First-principles data

We ran PBEsol on Tl2CuCl2Br2 (I4/mmm) and found that its density of states within about 0.4 eV of the Fermi level is 0.377 states/eV per atom.
We ran PBEsol on Ti3ZnC (R-3m) and found that its density of states within about 0.4 eV of the Fermi level is 0.599 states/eV per atom.
We ran r2SCAN on Ti3IrCo2 (P-3m1) and found that its density of states within about 0.4 eV of the Fermi level is 0.579 states/eV per atom, its spin polarisation near the Fermi level is 58.48 % and its largest spin moment on one atom is 1.592 μB.
When NiB (Pnma) is calculated with r2SCAN+rVV10, the density of states within about 0.4 eV of the Fermi level is 0.389 states/eV per atom.